First-principles data

At the MS-PBEl level, L21 InNi₂Zr(110) surface (t_film = 6.6 Å) shows an electronic DOS in a window of about ±0.2 eV centered on the Fermi energy of 0.576 states/eV per atom.

According to HLE17, the (110) surface of AgAt (space group F-43m) (11.7 Å film) (remark: doubtful: the cells may differ in a second way, such as a distortion that only some of them made, so their differences needn't come from the stated change) has an electron affinity (EA) of 5.5 eV.